Simulation summary

bare Pt(111), reaction butanal → C4H7O* + H* (by C-H scission), 1.07 nm² cell / RPBE//r²SCAN+rVV10 (remark: not checked against measurements; its electronic state is in doubt) / ΔE, separated reactants → adsorbed products -0.34 eV